r²SCAN predicts that the C11b-WSi₂(110)/F (7.1 nm⁻²)/C11b-WSi₂(110) stack (bottom-up layer sequence, 0° between close-packed rows) (remark: an idealized interface; a lower structure may exist) has a net areal charge of the F from Bader (QTAIM) partitioning of -6.2 e/nm².
r2SCAN with HSE06 band edges gives a Zr-on-B substitution in Al₇BN₈ (Cm, no. 8) (alloy with ordered site occupancies) (remark: this method missed its lab check) a most positive stable charge state of 1 e.
scalar-relativistic r2SCAN predicts that a pair of neutral Br and Tc atoms in vacuum (lowest electronic state identified) has a HOMO level at 0.3 Å separation of -4.50 eV, a HOMO level at 0.35 Å separation of -4.75 eV, a HOMO level at 0.4 Å separation of -5.25 eV, a HOMO level at 0.45 Å separation of -5.72 eV, a HOMO level at 0.5 Å separation of -4.43 eV and a HOMO level at 0.6 Å separation of -4.71 eV.
rev-vdW-DF2 predicts that the elementary step Ru(C₂H₅)* + * → Ru(C₂H₄)* + H* on Ru(10-15) (remark: this method puts whole depositions too far uphill) has a ΔE_rxn (species adsorbed separately) of -0.39 eV.
HSE06 on r2SCAN+rVV10 geometries gives a substrate-free ultrathin film of anatase-type TiO₂ (parent space group I41/amd, (112) orientation, 6 cation layers) (H₂O uptake: 3 per 29 Å² per face) (remark: the same calculation in r2SCAN+rVV10 missed its lab check) a surface energy (mean of both faces, relative to the crystal and free H2O at 0 K) of -0.5 J/m² and an E_ads per H₂O on the clean slab (negative if exothermic) of -0.810 eV.
r2SCAN+rVV10//rev-vdW-DF2 predicts that CH3NH adsorbed on Al/Co-terminated CoAl(110) (remark: the same calculation in rev-vdW-DF2 missed its lab check; the slab's lower magnetic state isn't used) has a ΔEf (vs. CH₄(g), NH₃(g), H₂(g)) of 0.29 eV.
HSE06 ΔSCF predicts that an O atom (bonded to 1 H at 0.97 Å, 1 Si at 1.65 Å and 1 In at 2.30 Å; bonded to the added H; 1.0 Å into the amorphous SiO2 from the interface) at interstitial H (charge +1; 1.8 Å into the amorphous SiO2 from the interface) in a stack of a-SiO₂/a-InGaZnO₄ stack (remark: atoms' shifts narrowly missed their lab check; one small model of the interface; includes a wider rearrangement of the stack; includes this model's interface dipole) has an O 1s BE shift (reference: mean peak position inside the amorphous InGaZnO₄, defect absent) of 2.39 eV.
transition-state theory on HSE06-D3(BJ)//r2SCAN+rVV10 with a CCSD(T) cluster correction predicts that the reaction Cl* + H* → HCl(g) (recombinative desorption) at two neighbouring rebonded atoms at a step's foot (Si-Cl and Si-H) on stepped Si(001)-(2×1) with rebonded SB steps, Cl-terminated except at the reaction site (periodic surface cell, 4.73 nm²) (remark: r2SCAN+rVV10 missed its lab check on barriers; the products lie above the transition state; the saddle may be that of another motion) has a log10 of the rate constant in s⁻¹ at 400 °C of -8.2, a log10 of the rate constant in s⁻¹ at 600 °C of -3.1, a log10 of the rate constant in s⁻¹ at 800 °C of 0.2 and a log10 of the rate constant in s⁻¹ at 1000 °C of 2.4.
HSE06-D3//r2SCAN+rVV10 predicts that Hf(OiPr)4 adsorbed on dried amorphous SiO2, with strained, exposed Si and 1.4 free OH per nm² (coverage 0.34 per nm², intact) (remark: the same calculation in r2SCAN+rVV10 missed its lab check; one small patch, and a learned potential made the glass; counts from the monomer, though the vapour can be largely dimers; the surface is metastable, as it has a lower form; at best metastable, as a reacted form is lower in r2SCAN+rVV10) has an E_slab+ads − E_slab − E_ads,free of -3.49 eV.
rev-vdW-DF2 gives C on Se's site in free-standing monolayer SnSe (puckered) (remark: its spin or shape changed in this method; not checked against measurements) a formation energy when neutral (from graphite and solid Se) of 4.47 eV.
r2SCAN-D4//ωB97X-D3(BJ) predicts that the gas-phase dissociative electron attachment e⁻ + TiCp2Cl2 → TiCp2Cl + Cl⁻ (remark: not checked against measurements) has a thermodynamic energy threshold E_thr at 0 K of -0.25 eV.
HSE06 on r2SCAN geometries gives GaAs (F-43m) (in uniaxial strain normal to (100), lateral lattice held) (remark: on a coarse k-mesh that may miss the band edges) an energy gap Eg at the strain of maximum r2SCAN stress of 0.00 eV.